Computed values

- (10-1) BiSbTe3 surface (No. 11), Te-terminated, with Te and Sb beneath, from the bulk band edges: r2SCAN+rVV10 ionization energy 5.03 eV
- (001) ordered CuGa0.5Al0.5Te2 surface (No. 82), terminated by Ga (out of CuGa), with 2 Te beneath, from the bulk band edges: HSE06 hybrid DFT ionization energy 5.05 eV